r2SCAN on r2SCAN+rVV10 geometries predicts that a free-standing (101) film of 6 cation layers cut from tetragonal (P42/nmc) HfO2 (indexed on a 3.6 × 3.6 × 5.2 Å cell, bare, doped with 1 La for Hf and 1 interstitial H per 45 Å² cell, dopants in the middle layers) (remark: not checked against measurements; the doped film is only metastable) has an E_sol (from H2O and hexagonal La2O3, releasing m-HfO2) of 0.623 eV per La and a magnitude of the doping-induced change in the vacuum-level step of 0.21 eV.